First-principles data

DFT (r2SCAN) predicts that a random mixed crystal of ZrxSc1−xGe2 (x = 0.75) (space group Cmcm) has an average volume per atom of 18.2 Å³/atom.

DFT (r2SCAN) gives C4GaV8 (space group C2/m) an average volume per atom of 11.1 Å³/atom.

r2SCAN+rVV10 predicts that Sr2IrC (space group Immm) has an average volume per atom of 29.3 Å³/atom.

DFT (r2SCAN) predicts that a random mixed crystal of (GaxAg1−x)2O3 (x = 0.875) (space group C2/m) has an average volume per atom of 10.8 Å³/atom.